PBEsol gives Mo6SbS8 (R-3) a lattice parameter a of 9.081 Å and a c of 11.16 Å.

r²SCAN predicts that a neutral In vacancy in InN (F-43m) (32-atom cell) (remark: doubtful) has a maximum atom-resolved spin moment of 0.493 μ_B.

PBE+D3 gives Cl replacing O (site 1 of 6) in magnesium zinc oxide MgZn5O6 (P3m1) (substituted fraction x = 1/24) (remark: doubtful: it includes the strain energy of another functional's geometry) a ΔE_sub of 2.99 eV.

rev-vdW-DF2 gives a sheet of rucklidgeite (PbBi2Te4) (R-3m) (2 layers) a computed E_g (direct) of 0.595 eV.